DFT results

Within revPBE+D3, LaPO4 in P2_1/c is found to have an ion-clamped dielectric constant of 3.56.